With DD-r²SCAN, we obtain for Ir<sub>Hf</sub> in monoclinic HfO<sub>2</sub> (P2<sub>1</sub>/c, #14) (net magnetization 0 μB (q = +1), 1 μB (q = 0)) (remark: the spin is unsure) a ΔQ in the one-dimensional configuration coordinate diagram (+1/0) of 3.99 amu^½ Å and a largest shift in atomic position between the relaxed +1 and 0 charge states of 0.41 angstrom.